Simulation summary

In$_{2}$(BF$_{4}$)F (Cm, no. 8); r²SCAN+rVV10; elastic stiffness constant C$_{46}$ 0.7 GPa
LaYInAl intermetallic (F$\bar{4}$3m, no. 216); r²SCAN; elastic stiffness constant C$_{11}$ 72.6 GPa; elastic stiffness constant C$_{12}$ 49.1 GPa; elastic stiffness constant C$_{44}$ 52.3 GPa
CaMg$_{3}$In$_{2}$ intermetallic (C2/m, no. 12); r²SCAN; elastic stiffness constant C$_{44}$ 22.9 GPa; elastic stiffness constant C$_{55}$ 16.6 GPa; elastic stiffness constant C$_{66}$ 29.6 GPa; elastic stiffness constant C$_{15}$ 1.5 GPa; elastic stiffness constant C$_{25}$ -1.8 GPa; elastic stiffness constant C$_{35}$ 9.3 GPa
lanthanum yttrium antimonide LaY$_{5}$Sb$_{6}$ (C2/m, no. 12); r²SCAN+rVV10; elastic stiffness constant C$_{11}$ 113 GPa; elastic stiffness constant C$_{12}$ 32.4 GPa; elastic stiffness constant C$_{13}$ 46.1 GPa; elastic stiffness constant C$_{22}$ 113 GPa; elastic stiffness constant C$_{23}$ 46.3 GPa; elastic stiffness constant C$_{33}$ 99.2 GPa